DFT results

## non-crystalline InGaZnO4 formed by cooling at 3 kelvin per picosecond, In atom (neighbours O at 2.02, 2.02, 2.07 and 2.16 Å; nearest metal Ga at 2.99 Å; 2.36 Å from the defect) at an O vacancy (charge +2; the missing O was bonded to 2 In, 1 Ga and 1 Zn; nearest metals Zn at 2.3 Å, Ga at 2.3 Å, In at 2.4 Å, In at 2.4 Å and Zn at 3.7 Å)
r2SCAN results
remark: such values missed their lab check, which had only other elements; a learned potential made the glass
¹¹⁵In nuclear quadrupole coupling constant (C_Q): 440 MHz
asymmetry ηQ of the quadrupole coupling tensor: 0.27

## amorphous In-Zn-O with In:Zn = 1:3, In atom (bonded to 5 O; 3.70 Å from the defect) at an O vacancy with one H 3.5 Å away (charge -1; as H on metal; the missing O was bonded to 1 In and 3 Zn; the metals nearest to the vacant site are Zn at 1.5 Å, Zn at 2.0 Å, Zn at 2.1 Å, In at 2.1 Å and In at 3.5 Å)
r2SCAN results
remark: such values missed their lab check, which had only other elements; a learned potential made the glass; it may ionize in a larger cell; metals trap two of the electrons, and in HSE06 such forms are almost never as stable as charge +1
¹¹⁵In nuclear quadrupole coupling constant (C_Q): -162 MHz
asymmetry ηQ of the quadrupole coupling tensor: 0.88

## amorphous 2:1:3 indium-gallium-zinc oxide, In atom (bonded to 4 O; 3.59 Å from the defect) at an O vacancy holding one H (charge +1; as H on metal; the missing O was bonded to 3 In; nearest metals In at 2.1 Å, In at 2.2 Å, In at 2.6 Å, Ga at 2.7 Å and Ga at 3.2 Å)
r2SCAN results
remark: such values missed their lab check, which had only other elements; a learned potential made the glass
¹¹⁵In nuclear quadrupole coupling constant (C_Q): -131 MHz
asymmetry ηQ of the quadrupole coupling tensor: 0.50

## amorphous 3:2:1 indium-gallium-zinc oxide, In atom (bonded to 6 O; 3.48 Å from the defect) at interstitial H (charge -1; as a hydroxyl; nearest metals Ga at 2.6 Å, Ga at 2.6 Å, In at 2.6 Å, Ga at 2.6 Å and In at 2.7 Å)
LAK on r²SCAN geometries results
remark: such values missed their lab check, which had only other elements; a learned potential made the glass; it may ionize in a larger cell; metals trap two of the electrons, and in HSE06 such forms are almost never as stable as charge +1
¹¹⁵In nuclear quadrupole coupling constant (C_Q): 150 MHz